Computed values

PET-OMAD-S (machine-learned potential) gives rhombohedral CdPb4STe4 (space group R-3m) a volume of 30.4 A^3/atom. r2SCAN meta-GGA gives substitutional tantalum on the yttrium site (next to 12 Cu, 1 Ga and 3 Y) in monoclinic intermetallic Y3Cu8Ga (space group Cm) (1 in 9) a substitution energy of 1.90 eV. MACE-MPA-0 (machine-learned potential) gives triclinic thallium indium zirconium telluride (Tl5In3Zr2Te8) (space group P1) a formation energy of -0.48 eV per atom. DFT (PBEsol) gives orthorhombic intermetallic ZrRuIn (space group Cmcm) a DOS near EF (about ±0.2 eV) of 0.708 states/eV per atom, a GH of 57.96 GPa, a VRH-averaged elastic modulus E of 150.4 GPa, a Poisson's ratio from the Hill-averaged bulk and shear moduli of 0.298, a longitudinal sound speed in the polycrystalline material of 4.689 km s⁻¹ and a vt (polycrystal) of 2.517 km s⁻¹. r2SCAN meta-GGA gives the (001) surface of Sc4In2O (space group I4/mmm) (15.1 Å film) a vacuum work function of 3.56 eV. SCAN+rVV10 predicts that substitutional indium on the niobium site in fergusonite lanthanum orthoniobate (space group C2/c) (1 in 4) (remark: doubtful: it includes the strain energy of another functional's geometry) has a substitution energy of 8.97 eV. vdW-DF3-opt2 gives substitutional phosphorus on the selenium site (next to 3 Be and 1 Cd) in orthorhombic beryllium cadmium selenide (Be2CdSe3) (space group Fdd2) (1 in 12) a calculated max. energy gap near EF of 2.075 eV and a calculated energy of the lowest unoccupied state relative to the highest occupied state of 0.000 eV. r2SCAN meta-GGA predicts that Cu substituting for In in corundum-type In2O3 (space group R-3c) (25% Cu) has a total spin magnetic moment of the cell of 2 Bohr magnetons and a maximum atom-resolved spin moment of 1.017 Bohr magnetons. HSE06 hybrid DFT predicts that the (11-20) surface of trigonal intermetallic La2Pt3PdSn2 (space group P3m1) (9.2 Å film) has a vacuum work function of 3.68 eV. DFT (PBEsol) predicts that the (11-20) surface of trigonal Ta2CN (space group P3m1) (4.8 Å film) has a vacuum work function of 3.97 eV. r2SCAN meta-GGA predicts that a neutral vacant arsenic site (site 2 of 5) in orthorhombic Al5GaPAs5 (space group Pmm2) (24-atom cell, from the pure elements) has an energy of formation of 4.01 eV. TASK gives substitutional rhenium on the tantalum site (site 1 of 2) in beta-bismuth orthotantalate (1 in 4) a total spin magnetic moment of the cell of 2 Bohr magnetons and a maximum atom-resolved spin moment of 1.743 Bohr magnetons. HSE06 hybrid DFT gives CoGaGe (space group Pnma) a DOS near EF (about ±0.4 eV) of 0.413 states/eV per atom. r2SCAN+SOC predicts that monoclinic intermetallic V7W2Mo2 (space group C2/m) (remark: doubtful: it includes the strain energy of another functional's geometry) has a formation energy of -0.08 eV per atom. rMS-RPBEl gives the (100) surface of orthorhombic intermetallic Cu2InSn (space group Pmmn) (8.1 Å film) (remark: doubtful) a DOS near EF (about ±0.2 eV) of 0.456 states/eV per atom. DFT (PBEsol) predicts that a (010) film of Au2Zn2Al (about 14 Å thick (on the ordered crystal's own axes), with Pd for the outermost Au) (remark: doubtful: the cells may differ in a second way, such as a distortion that only some of them made, so their differences needn't come from the stated change) has a DOS near EF (about ±0.2 eV) of 0.315 states/eV per atom. HSE03 gives the (100) surface of tetragonal Al2InAs2Sb (space group I-4m2) (4.2 Å film) an ionization energy of 5.43 eV. DFT (PBEsol) predicts that the (110) surface of tetragonal intermetallic VCo2Ga3 (space group P4/mmm) (3.9 Å film) has a surface energy σ of 1.78 J m-2. DFT-LDA predicts that a neutral vacant oxygen site (2-fold site) in trigonal Pb2K2Ge2O7 (space group P-3) (26-atom cell, from the pure elements) has an energy of formation of 3.82 eV. MACE-MPA-0 (machine-learned potential) predicts that NaCl-type cadmium(II) telluride has a bulk modulus B0 of 44 GPa. As measured, it has a bulk modulus of 68.7 GPa (6-coordinate, high-pressure phase). vdW-DF-cx gives cubic intermetallic Ti6Ir7Al16 (space group Fm-3m) (remark: doubtful: it includes the strain energy of another functional's geometry) a formation energy of -0.73 eV per atom. OFR2 predicts that monoclinic MoTa4SSe9 (space group Cm) has a DOS near EF (about ±0.4 eV) of 0.543 states/eV per atom. PET-OMAD-S (machine-learned potential) predicts that the (10-10) surface of rhombohedral intermetallic Sc4AgIn2Ga (space group R-3m) (5.6 Å film) has a surface energy σ of 1.23 J m-2. HSE06 hybrid DFT gives a neutral vacant barium site (site 1 of 2) in trigonal barium niobium iron oxide (Ba3NbFe2O9) (space group P-3m1) (30-atom cell) a total spin magnetic moment of the cell of 16 Bohr magnetons and a maximum atom-resolved spin moment of 3.804 Bohr magnetons.